First-principles data

Compound	System	Theory	Remark	¹⁷O C_Q [MHz]	Electric field gradient asymmetry parameter
amorphous mixed oxide of indium, gallium and zinc in the atomic proportions 1:2:1	O atom (of a hydroxyl; neighbours In at 2.15 Å (which has 6 O), In at 2.36 Å (6 O), In at 2.47 Å (6 O); H at 0.972 Å; 0.97 Å from the defect) at interstitial H (charge -1; as a hydroxyl; nearest metals In at 2.7 Å, In at 2.9 Å, Ga at 3.1 Å, Ga at 3.2 Å and In at 3.2 Å)	LAK on r2SCAN geometries	such values missed their lab check; a learned potential made the glass; metals trap two of the electrons, and in HSE06 such forms are almost never as stable as charge +1; includes a lasting rearrangement of the glass	-6.24	0.28
amorphous mixed oxide of indium, gallium and zinc in the atomic proportions 1:1:2	O atom (bonded to 1 In, 1 Ga and 2 Zn at 1.86 to 2.39 Å), sample 7, generated by quenching, no defect introduced	r2SCAN meta-GGA	such values missed their lab check; a learned potential made the glass	2.70	0.40